Crystal, Space group, Case, Functional, Result
ordered Mg0.5Zn0.5O, Ima2, +2.25% [010] uniaxial strain, vdW-DF-C09, electron band mass 0.25 mₑ
CoCl2, -, sheet, r²SCAN, EA 5.4 eV